DFT results

1. ZnGa2Te2S2 (P1): r2SCAN+rVV10 computed direct gap Eg^dir 1.92 eV, computed band gap including spin-orbit coupling 1.84 eV
2. MoO2F2 (Pmc21): HSE06 computed direct gap Eg^dir 4.70 eV, computed band gap including spin-orbit coupling 3.99 eV
3. LaV(PO4)2 (C2/m): HSE06 computed direct gap Eg^dir 3.26 eV
4. BaTm2CoO5 (Pnma): HSE06 (remark: 4f levels left out) computed direct gap Eg^dir 3.90 eV